{"compound": "KNaSn2Cl6 (potassium sodium tin chloride)", "space_group": "R3", "system": "neutral Na_Sn (3-fold site), 30-atom supercell, referenced to the pure elements", "method": "PET-OMat-S+D3(BJ) (machine-learned potential)", "formation energy [eV]": -1.24}
{"compound": "Cs2TaOCl5", "space_group": "I4mm", "system": "neutral Cu interstitial, 36-atom cell, from the pure elements", "method": "PET-OMat-S+D3(BJ) (machine-learned potential)", "formation energy [eV]": 1.68}
{"compound": "Sr7In3O2", "space_group": "P2/m", "system": "neutral In vacancy (next to 12 Sr), 24-atom cell, from the pure elements", "method": "optB86b-vdW", "remark": "doubtful: it includes the strain energy of another functional's geometry", "formation energy [eV]": 2.50}
{"compound": "CaAu6Si2 (calcium gold silicide)", "space_group": "P4/mmm", "system": "neutral Vac_Si, 36-atom supercell, referenced to the pure elements", "method": "DFT-r2SCAN", "formation energy [eV]": 1.21}
{"compound": "Al8PAs5Sb2", "space_group": "Pm", "system": "neutral As_Al (site 2 of 8), 48-atom supercell, referenced to the pure elements", "method": "DFT-r2SCAN", "formation energy [eV]": 2.61}
{"compound": "ZnGa2SnN4 (zinc gallium tin nitride)", "space_group": "I-4", "system": "neutral O_i, 40-atom supercell, referenced to the pure elements", "method": "r²SCAN+D3(BJ)", "formation energy [eV]": 1.41}
{"compound": "GaIn5N5Sb", "space_group": "P3m1", "system": "neutral Vac_N (site 2 of 5), 36-atom supercell, referenced to the pure elements", "method": "PET-MAD-S 1.6 (machine-learned potential)", "formation energy [eV]": 1.44}
{"compound": "USbTe", "space_group": "P4/nmm", "system": "neutral Sb_Te, 24-atom supercell, referenced to the pure elements", "method": "DFT-HSE06", "remark": "doubtful: it includes the strain energy of another functional's geometry", "formation energy [eV]": 1.25}
{"compound": "Ge3Si7C2", "space_group": "P3m1", "system": "neutral C_i, 36-atom supercell, referenced to the pure elements", "method": "SevenNet-0 (machine-learned potential)", "remark": "doubtful: the cells may differ in a second way, such as a distortion that only some of them made, so their differences needn't come from the stated change", "formation energy [eV]": 1.16}
{"compound": "Zr3Ir2RhAl3", "space_group": "P31m", "system": "neutral Al-on-Zr antisite, 27-atom cell, from the pure elements", "method": "PET-OMAD-S (machine-learned potential)", "formation energy [eV]": 1.01}
{"compound": "NbSi7C8", "space_group": "P-4m2", "system": "neutral Vac_Nb, 64-atom supercell, referenced to the pure elements", "method": "DFT-r2SCAN", "formation energy [eV]": 2.46}
{"compound": "Y2In3Al3N8 (yttrium indium aluminum nitride)", "space_group": "P-4", "system": "neutral In_Al (site 1 of 2), 32-atom supercell, referenced to the pure elements", "method": "DFT-HSE06", "formation energy [eV]": 3.14}
{"compound": "PdAu2In", "space_group": "I-4m2", "system": "neutral Pd-on-In antisite, 32-atom cell, from the pure elements", "method": "r²SCAN+SOC", "remark": "doubtful: it includes the strain energy of another functional's geometry", "formation energy [eV]": 0.37}
{"compound": "In3Ga5N8", "space_group": "Cm", "system": "neutral H interstitial, 32-atom cell, from the pure elements", "method": "WC", "remark": "doubtful: it includes the strain energy of another functional's geometry", "formation energy [eV]": 1.60}
{"compound": "NbMo2Si6", "space_group": "C222", "system": "neutral Si vacancy (next to 4 Mo, 1 Nb and 5 Si), 36-atom cell, from the pure elements", "method": "MACE-MPA-0 (machine-learned potential)", "formation energy [eV]": 1.51}
{"compound": "Y2Pt4GeSi3", "space_group": "P-4m2", "system": "neutral Si vacancy (4-fold site), 30-atom cell, from the pure elements", "method": "PET-OMat-S (machine-learned potential)", "formation energy [eV]": 1.11}